DFT results

Compound & Space group & Case & Method & Result & observed \\
\hline
Zr2(BO4)(PO4) & I-4m2 & - & DFT-HSE06 & calculated minimum vertical gap between the valence and conduction bands 5.61 eV; calculated E$_{g}$^SOC 5.17 eV & - \\
orthorhombic Mn-Ni-Zn compound MnNiZn & Cmcm, orthorhombic & - & r²SCAN, Reuss's bound at 300 K & r2SCAN-calculated K$_{Reuss}$ at 300 K 125.6 GPa & - \\
Ruddlesden–Popper Sr$_{4}$V$_{3}$O$_{10}$ & - & - & DFT-r2SCAN & spectral width of the transparent region above the lowest plasmon frequency 1.35 eV; spectral width of the hyperbolic region 0.14 eV; CIE 1976 a,b chroma 15; color coordinate L* 44; a* -1; CIELAB b* -15 & - \\
trigonal Cd$_{2}$Te$_{3}$I$_{2}$Br$_{2}$ & P-3m1, trigonal & - & r²SCAN+D4 & total magnetic moment per atom 0.00 Bohr magnetons per atom & - \\
orthorhombic yttrium ruthenium selenide Y$_{3}$RuSe$_{2}$ & Immm, orthorhombic & - & DFT-r2SCAN & enthalpy of formation -1.39 eV atom⁻¹ & - \\
triclinic (S$_{12}$)(CO$_{2}$) & P-1, triclinic & - & HSE06+D3 & total magnetic moment per atom 0.00 Bohr magnetons per atom & - \\
tetragonal titanium tantalum oxide TiTa$_{2}$O$_{6}$ & P4$_{2}$/mnm, tetragonal & - & r²SCAN+U, with HSE06's ε∞ & static k value 34.1 & - \\
triclinic Mo$_{8}$O$_{15}$N & P1, triclinic & - & DFT-r2SCAN & enthalpy of formation -1.98 eV atom⁻¹ & - \\
monoclinic titanium rhenium oxide Ti$_{3}$ReO$_{8}$ & P2/m, monoclinic & - & DFT-r2SCAN & atomic volume 10.6 Å³/atom & - \\
RaSr2PbTe4 & Pmmm & - & DFT-r2SCAN & enthalpy of formation -1.61 eV atom⁻¹ & - \\
rhombohedral lithium aluminum silicide LiAl$_{6}$Si (20-25) & R-3m, rhombohedral & - & r²SCAN+rVV10 & WF 4.05 eV & - \\
δ-WO$_{3}$ & - & - & r²SCAN+U & electronic dielectric constant 5.23; min. optical phonon freq. (Γ point) 48 cm⁻¹; highest optical phonon frequency for q → 0 including the nonanalytic term 1074 cm⁻¹; lowest polar transverse optical phonon frequency ω$_{TO}$ 48 cm⁻¹; birefringence Δn at zero frequency 5.85 & WO3 (P21/c): electronic permittivity = 5 (300 K) \\
rhombohedral Zr$_{2}$Nb$_{3}$C$_{4}$O & R-3m, rhombohedral & - & DFT-r2SCAN & mass per unit volume 7.39 g/cm3; ΔE vs. competing phases 106 meV per atom; E$_{coh}$ per atom 7.56 eV atom⁻¹; density of states at the Fermi energy 0.33 per eV per atom & - \\
cubic zirconium lead telluride Zr$_{6}$PbTe (321) & Pm-3, cubic & - & r²SCAN+rVV10 & E$_{surf}$ 1.57 J/m^2 & - \\
monoclinic silver iridium oxide AgIr$_{3}$O$_{8}$ & C2/m, monoclinic & - & anisotropic Eliashberg theory in r²SCAN & anisotropic Migdal–Eliashberg critical temperature T$_{c}$ calculated with r²SCAN 0.0 K & - \\
tetragonal Ag$_{2}$ZnSiTe$_{4}$ & I-4, tetragonal & temperature: 600, bands: hse06, carriers: holes, doping: 19 & AMSET without the carriers' screening of phonons (r²SCAN's bands fitted to HSE06's, with spin-orbit coupling) & p-type Seebeck coefficient S (10¹⁹ cm⁻³, 600 K, AMSET) 350 μV K⁻¹; p-type PF_max (AMSET, 600 K) 17.3 μW/(cm K²); AMSET best-axis power factor S²σ at optimal hole doping at 600 K 18.0 μW/(cm K²); thermoelectric power factor (PF) anisotropy ratio, best/worst axis, with hole doping optimized for the best axis (AMSET, T = 600 K) 1.1; maximum p-type thermoelectric figure of merit at 600 K (assumed κ$_{L}$) 0.61 & - \\